Computed values

Formula	System	Functional	Isotropic ¹⁴N hyperfine coupling a [MHz]	Axial ¹⁴N hyperfine coupling b (A∥ = a + 2b) [MHz]	Quadrupole coupling eQVzz/h of ¹⁴N [MHz]	Net spin on the atom (in its Voronoi cell) [electrons]
h-BN	N monovacancy adjacent to a Be atom occupying a B lattice site, at the measured lattice, charge -1, spin 1/2, about C2v symmetry, nucleus: N with 3 B at 1.44 to 1.45 Å, 3.35 Å from the atom with the most spin, mean of 4 alike	DD-PBE0 on HSE06 geometries	1.97	0.45	-0.15	0.011